Calculations on K2TlCl3 (space group Immm) (+1.5% biaxial strain in the (100) plane, other dimensions held) with LDA yield an elastic strain energy of 2.390 meV per atom and a mean in-plane stress (negative in compression) of 0.848 GPa. Calculations on PbSnSSe (space group R3̄m, #166) (-3% biaxial strain in the (0001) plane, other dimensions held) with PET-MAD-S 1.6 (machine-learned potential) yield an elastic strain energy of 18.11 meV per atom and a mean in-plane stress (negative in compression) of -3.769 GPa.